Mg₄SbAsN (space group Cmcm, #63); PBEsol; cell volume per atom: 18.0 Å³ per atom
BaSr₄InAl₅ (space group P6̄m2, #187), Ga incorporated on the Al sublattice (Ga_{Al}) (3-fold site), site fraction 1/20; LDA; DOS within ~0.4 eV of EF: 0.598 states/eV per atom
V₃Ni₂ (space group Fmmm, #69); optB88-vdW; DOS within ~0.4 eV of EF: 0.962 states/eV per atom
CaLa2Zn (space group Immm), (001) surface, 12.3 Å film; HSE06; DOS within ~0.2 eV of EF: 1.025 states/eV per atom
TaCu₅ (101) (space group P4/mmm, #123), 10.5 Å thin film; HSE06; DOS within ~0.2 eV of EF: 0.400 states/eV per atom
EuFe₂P₂ (space group I4/mmm, #139), neutral P vacancy (V_{P}), 25-atom simulation cell, with respect to the elemental phases; PET-OMat-S (machine-learned potential); E_form: 4.09 eV
SrRhF6 (space group R-3m), neutral F vacancy, 24-atom cell; TASK; DOS within ~0.4 eV of EF: 0.405 states/eV per atom; near-EF spin polarization: -72.73 %; net μ_spin per cell: 2 Bohr magnetons; highest spin moment of any atom: 0.661 Bohr magnetons
Ba2CuZn (space group P63/mmc), (10-10) surface, 11.5 Å film; WC (remark: doubtful); DOS within ~0.2 eV of EF: 0.717 states/eV per atom
Mn₅Ni (space group P6̄2m, #189); PBEsol+DMFT; computed band-gap energy: 0.00 eV
Y3AgGa12 (space group P4/mmm), neutral Y vacancy (site 1 of 2), 32-atom cell; r2SCAN; DOS within ~0.4 eV of EF: 0.358 states/eV per atom
spinel cobalt orthogermanate, neutral Co on the Ge site (Co_{Ge}), 28 atoms per supercell; LDA; DOS within ~0.4 eV of EF: 0.911 states/eV per atom; near-EF spin polarization: -53.88 %; net μ_spin per cell: 26.95 Bohr magnetons; highest spin moment of any atom: 2.542 Bohr magnetons
Ba₂PbZr₃O₉ (space group C2, #5); PBEsol; cell volume per atom: 14.6 Å³ per atom